First-principles data

BiAgSr2 (P4/mmm), initial structure: P4/mmm, variant 2
functional: AM05
average DOS within approximately ±0.2 eV of the Fermi level: 0.342 states/eV per atom
average Fermi velocity: 5.213 10⁵ m/s

rutile-type PdF2 (P42/mnm), started as Pnnm
functional: DFT (LDA)
average DOS within approximately ±0.2 eV of the Fermi level: 0.774 states/eV per atom
energy difference ΔE vs. the rutile-type polymorph: 0.00 meV atom⁻¹

Al5IrCo4 (P4/mmm)
functional: DFT-r2SCAN
remark: doubtful: the cells may be in different spin or electronic states, so their differences needn't come from the stated change
average DOS within approximately ±0.2 eV of the Fermi level: 0.278 states/eV per atom

Au4CdAs2 (R-3m)
functional: DFT (LDA)
average DOS within approximately ±0.2 eV of the Fermi level: 0.314 states/eV per atom

AgPd2La2 (Cmmm), biaxial ε∥ = -1%, (001) plane
functional: DFT-r2SCAN
average DOS within approximately ±0.2 eV of the Fermi level: 0.654 states/eV per atom
ΔE vs. the undeformed cell: 1.918 meV atom⁻¹
direction-averaged in-plane stress σip (positive for tension): -1.195 GPa

AlHg4Hf5 (P4/mmm)
functional: DFT-HSE06
average DOS within approximately ±0.2 eV of the Fermi level: 0.685 states/eV per atom

V4W (R-3m), at 4.5 GPa
functional: BLYP
average DOS within approximately ±0.2 eV of the Fermi level: 1.409 states/eV per atom

Ba2SrRhSe6 (Fm-3m)
functional: DFT (LDA)
average DOS within approximately ±0.2 eV of the Fermi level: 1.404 states/eV per atom
maximum site-projected spin moment: 0.000 Bohr magnetons